Calculated properties

Q: What does PBEsol at r2SCAN's lattice give for interstitial C next to interstitial O in 4H-SiC (P63mc) (4H polytype, charge 0, C1 symmetry, local vibrational mode: the highest of 6)?
A: The wave number within the harmonic approximation is 1244 1/cm.

Q: What does rev-vdW-DF2 give for the band of the antisymmetric N-C stretch of CH3 bonded to N (mixed with the rock of CH3 bonded to N; one mode per cell) at the reacting site after the step O-H* + SiMe3(NMe2) → O-SiMe2(NMe2)* + CH4 on amorphous SiO2 with 4.1 OH/nm² (supercell cross-section 1.5 nm²) (remark: such values missed their lab check in r2SCAN+rVV10; one small patch, and a learned potential made the glass; the product may have lower forms)?
A: The wave number (harmonic) is 1029 1/cm.

Task: estimate the rev-vdW-DF2 result for the band of the symmetric N-C stretch of CH3 bonded to N (mixed with the rock of CH3 bonded to N; one mode per cell) at the reacting site after the step SiMe3(NMe2) → SiMe3* + NMe2* on Al2O3(0001) (α phase, bare surface) (supercell cross-section 1.4 nm²) (remark: such values missed their lab check in r2SCAN+rVV10; the product may have lower forms).
Answer: wave number (harmonic) 967 1/cm

Q: What does ωB97X-D3(BJ) give for gaseous SnClBr⁺ (doublet, cation of: bromochlorotin)?
A: The harmonic normal-mode frequency no. 1 of 3 counted from the lowest is 84 1/cm, the harmonic normal-mode frequency no. 2 of 3 counted from the lowest is 272 1/cm and the harmonic normal-mode frequency no. 3 of 3 counted from the lowest is 416 1/cm.